crystal, symmetry, functional, electron effective mass m* [m_0]
SeS, P212121, r2SCAN+rVV10, 1.00
MnSiN2, Pna2_1, r2SCAN meta-GGA, 3.40
C12H17Cl2N2O3Re, P1, r2SCAN+rVV10, 14.00
TlGaAl2Cl8, P-3m1, r2SCAN+rVV10, 0.89
MgFeCrO4, Imma, r2SCAN+U, 2.50
K2CdZnF6, Fm-3m, r2SCAN meta-GGA, 0.48
Ta2O2(SO4)3, Pna21, r2SCAN meta-GGA, 5.70
RbHgIF2, P21/m, r2SCAN+rVV10, 0.59
Lu3O2F5, Pnma, r2SCAN meta-GGA, 0.52
LaAuOTe, Cmme, r2SCAN meta-GGA, 0.65
Ba3CeU2O9, P3m1, r2SCAN+U, 3.90
HgMnPoO6, P312, r2SCAN meta-GGA, 0.35